| compound | symmetry | case | method | remark | result |
|---|---|---|---|---|---|
| clean, 2×1-reconstructed (001) face of silicon | - | band of the umbrella of SnH3 bonded to Si (one mode per cell) at the reacting site after the step SnH4(g) → SnH3* + H* (at the two atoms of one dimer (bare Si and bare Si)), cell area 2.4 nm² | r²SCAN+rVV10 | the product may have lower forms | harm. freq. 645 cm^-1; ν̃_harm with H replaced by ²H 458 cm^-1 |
| monoclinic HfO2 | P21/c | C on O's site next to F on O's site, charge +2, at a 3-fold site of O, C1 symmetry, local vibrational mode: the only one, mainly a stretch of O-C | RPBE at r²SCAN's lattice | its lab check passed, but had no case like this | harm. freq. 899 cm^-1 |
| amorphous SiO2 surface with 4.1 OH groups per nm² | - | band of the torsion of OH bonded to Si (the higher in wavenumber of 2 such; one mode per cell) at the reacting site after the step O-H* + HfCl4 → O-HfCl3* + HCl, cell area 1.5 nm² | r²SCAN+rVV10 | such values missed their lab check in r2SCAN+rVV10; one small patch, and a learned potential made the glass; the product may have lower forms; less sure, as it couples to atoms that were held | harm. freq. 595 cm^-1; ν̃_harm with H replaced by ²H 437 cm^-1 |
| β-Si3N4(0001) with 6.0 NH2 and 6.0 NH per nm² | - | band of the antisymmetric N-H stretch of hydrogen-bonded NH2 bonded to Si (the higher in wavenumber of 2 such; one mode per cell) at the reacting site after the step N-MoF5* + N2H4 → N-MoF4(NHNH2)* + HF (earlier: MoF6 binds at N-H and loses F as HF; one surface proton had also moved), 1.5 nm² cell | r²SCAN+rVV10 | such values missed their lab check in r2SCAN+rVV10; the product may have lower forms | harm. freq. 3651 cm^-1; ν̃_harm with H replaced by ²H 2689 cm^-1 |